First-principles data

compound, space group, system, functional, remark, result
adsorbed Al(CH3)I splitting into adsorbed AlI and CH3 on θ-CuAl2(101) (Al/Cu-terminated), -, -, optB88-vdW//rev-vdW-DF2, the same calculation in rev-vdW-DF2 missed its lab check, "E_TS − E_IS, with the adsorbed reactant as initial state 0.80 eV"
the aqueous cleavage of the Mo-O bond of MoO2(OH)-OMoO2OH (a cluster model of MoO3) by water, -, "4 further explicit waters, in pure water, hydrolysis", PBE0-D3(BJ)/SMD//B3LYP-D4, "this method missed its lab check; the metal has fewer neighbors than in many solids, so may react far more easily than its film; the metal may hold too few waters; ωB97M-V's barriers on metals are below measured ones; forms with a further bridge, which can be much lower, were left out", "ΔG‡(25 °C, largest rise from reactants or any earlier minimum) 18.9 kJ mol⁻¹; log10 k (Eyring, per bond, k in s⁻¹, 25 °C, pure water) 9.5"
the aqueous cleavage of the Si-N bond of SiF3-NHSi(CH3)3 (a cluster model of SiCN) by H3PO4, -, "3 further explicit waters, etchant at 1 mol/L, associative path", B3LYP-D4/C-PCM, "this method missed its lab check; rough, as its top isn't a saddle; ωB97M-V's Si-N barriers are far below those from measured etch rates", free energy rise between the two structures that determine the ωB97M-V barrier (25 °C) 73.1 kJ mol⁻¹
Si, -, "germanium–tellurium complex (Ge_Si–Te_Si), charge +1, spin 1/2, about C3v symmetry, nucleus: Te with 3 Si at 2.63 to 2.64 Å and 1 Ge at 2.73 Å, part of the defect, 2.73 Å from the atom with the most spin", PBEsol on HSE06 geometries, probably depends on the cell's size; sensitive to the k-mesh; the isotropic part lacks core polarization; in a test radical the isotropic part was over 25% off the all-electron value, A_iso(¹²⁵Te) -2780 MHz; anisotropic ¹²⁵Te hyperfine constant b (A∥ = a + 2b) 0.54 MHz
"splitting of surface-bound SiClN(CH3)2 into surface-bound SiN(CH3)2 and one chlorine adatom on the nickel/silicon-terminated (010) face of NiSi (b the shortest axis, c the longest)", -, -, harmonic transition-state theory on rev-vdW-DF2, this method missed its lab check on barriers, "log₁₀ of the forward rate constant k_f (s⁻¹) at 200 °C 5.6; log₁₀ of the forward rate constant k_f (s⁻¹) at 300 °C 6.9; log₁₀ of the forward rate constant k_f (s⁻¹) at 400 °C 7.8; 300 °C reverse rate constant per site at unit coverages, log10(k/s⁻¹) 7.2"
"bare CoSi2(111), ending in a Si-Co-Si trilayer", -, "ordered monolayer of the carboxylic acid C5H10O2 (R-COOH → RCOO* + ½ H2, R = butyl)", BEEF-vdW on rev-vdW-DF2 geometries, "not checked against measurements; a small difference, which magnifies errors; at one density or more, includes a rearrangement of the surface", differential reaction energy per molecule from 4.10 to 5.47 molecules/nm² (negative = favorable) 1.7 eV
the reaction SiH3Cl* → SiH2Cl* + H* on Si-terminated TaSi2(10-12) precovered with 7.9 Br per nm², -, 1.53 nm² cell, RPBE//rev-vdW-DF2, the layer has a lower arrangement that the search missed; the surface itself rearranges; may include a further rebuilding of the surface, apparent activation energy relative to the gas-phase reactant 1.96 eV
distorted cubic TaN(100) without adsorbates, -, "C atom (bonded to 3 H and S) of intact adsorbed MeSH, adsorption density 0.65 nm⁻²", r²SCAN ΔSCF on r²SCAN+rVV10 geometries, "its lab check passed, but had no case like this; the thin slab distorts; the surface is metastable, as it has a lower form; the slab is probably too thin, so it may be 0.4 eV off", "C 1s binding energy (referenced to the Fermi level, calibrated to one measured line) 286.21 eV"
GaN(0001) with 75% of the surface Ga atoms terminated by NH2 and 25% by NH3, -, "etch step *Ga + *NH2 + HCl(g) + H2O(g) → *Ga-Cl + H2O(g) + NH3(g) (HCl turning NH2 into NH3, with H2O as the proton's relay), cell area 1.05 nm²", transition-state theory on r²SCAN+rVV10, not checked against measurements; the polar slab has an unscreened field; the saddle may be that of another motion, "common logarithm of the elementary-step rate constant in s⁻¹ at 25 °C, referenced to an intermediate -5.2; common logarithm of the elementary-step rate constant in s⁻¹ at 250 °C, referenced to an intermediate 3.5; common logarithm of the elementary-step rate constant in s⁻¹ at 600 °C, referenced to an intermediate 8.3"
melt-quenched amorphous InGaZnO4 (quench rate 3 K/ps), -, "O atom (bonded to 2 In and 2 Zn; 3.55 Å from the defect) at an O vacancy holding two H (charge 0; as two H on metals; the missing O was bonded to 2 In and 2 Zn; nearest metals In at 2.0 Å, Zn at 2.0 Å, Zn at 2.2 Å, In at 2.7 Å and Ga at 3.3 Å)", LAK on r²SCAN geometries, "such values missed their lab check; a learned potential made the glass; the sign means little, as η is near 1", ¹⁷O quadrupole coupling C_Q (eQV_zz/h) 3.16 MHz
TaB2, P6/mmm, niobium substituting for tantalum, r2SCAN, -, Bader charge on Nb 1.39 e; μ(Nb) 0 μB; relaxation volume ΔV_rel 0.4 Å^3; minimum Nb-B distance 2.43 angstrom; minimum Nb-Ta distance 3.09 angstrom
gas-phase dissociation La(NHMe)3 → La(NHMe)2 + NHMe, -, -, r²SCAN-D4//ωB97X-D3(BJ), not checked against measurements, D_0 3.46 eV
a-SiO2 (4.1 OH/nm²), -, "band of the C-C stretch of CH bonded to two C (mixed with the bend of CH bonded to two C; the 3rd highest in wavenumber of 4 such; one mode per cell) at the reacting site after the step O-H* + SiPh(OMe)3 → O-SiPh(OMe)2* + MeOH, simulation cell of 1.5 nm²", PBEsol, "one small patch, and a learned potential made the glass; the product may have lower forms", d_avg of the bonds involved in the stretching mode 1.402 angstrom
amorphous In-Ga-Zn-O (In:Ga:Zn = 2:1:2), -, "O atom (bonded to 1 In, 1 Ga and 1 Zn; 2.73 Å from the defect) at an O vacancy (charge 0; the missing O was bonded to 1 In, 1 Ga and 1 Zn; nearest metals Ga at 1.7 Å, Zn at 1.8 Å, Zn at 2.6 Å, In at 2.9 Å and Ga at 3.7 Å)", LAK on r²SCAN geometries, such values missed their lab check; a learned potential made the glass, ¹⁷O quadrupole coupling C_Q (eQV_zz/h) 5.10 MHz
GaP, -, "nitrogen–vacancy complex (N_P–V_Ga), charge -3, C3v symmetry, atom: the defect's N, with 3 Ga as neighbours", r2SCAN, -, "maximum eigenvalue of the atom's 3×3 on-site Hessian block (all other atoms frozen) 19.6 eV/Å²; on-site IFC (intermediate axis, other atoms fixed) 19.6 eV/Å²; on-site force constant along the softest direction (all other atoms fixed) 3.59 eV/Å²"
O_i near the interfaces of the HfO2/SiO2/Si(110) stack, -, "3.3 Å into the Si from interface 1, the upper (110) face of Si against SiO2, bonded to 2 Si at charge 0", TASK, one site in one model; shallow levels aren't counted, stable charge state throughout the Si band gap 0.00 e